First-principles data

sinoite (disilicon dinitride oxide), interstitial Ga atom (Ga_i), in the lowest form on its migration path by DFT-HSE06 (remark: not checked against measurements) -> relaxation volume (charge state +1, electron reservoir at the VBM) 7.6 Å³, relaxation volume for q = +1, E_F at the CBM 16.8 Å³
clean Co(0001), reaction CoCp2 → C10H9Co* + H* (by C-H scission; CoCp2 = bis(cyclopentadienyl)cobalt) at a full inhibitor layer of acetylacetone (enol) (bound by Hacac → C5H7O2* + ½ H2; 2.7 per nm²), 1.47 nm² cell by r2SCAN+rVV10 (remark: the inhibitors move aside, over an unknown barrier) -> reacting C–H bond distance at the saddle point 1.61 angstrom, reacting H–Co bond distance at the saddle point 1.52 angstrom, reacting C–Co bond distance at the saddle point 1.98 angstrom
glassy InGaZnO4, O atom (bonded to 2 In and 1 Ga at 1.82 to 2.19 Å), defect-free, quenched sample 8 by DFT-r2SCAN (remark: such values missed their lab check; a learned potential made the glass) -> nuclear quadrupole coupling constant C_Q of ¹⁷O 4.86 MHz, electric-field-gradient (EFG) asymmetry η 0.34
the reaction Ru(CH3CH)* → Ru* + CH3CH* on Ru(10-11) by rev-vdW-DF2 (remark: this method missed its lab check; an earlier saddle may be higher) -> activation barrier relative to the adsorbed reactant 0.27 eV